| crystal | space group | method | result |
|---|---|---|---|
| MgNiAl4 | Cmcm | DFT (r2SCAN) | root-mean-square Fermi velocity 8.59 10⁵ m/s; plasma frequency along a 7.09 eV; plasma frequency along b 4.30 eV; plasma frequency along c 6.07 eV |
| rhombohedral calcium stannate | R3̄ | DD-r²SCANH with spin-orbit coupling | excess of the least direct gap over the band gap by DD-r2SCANH 0.27 eV |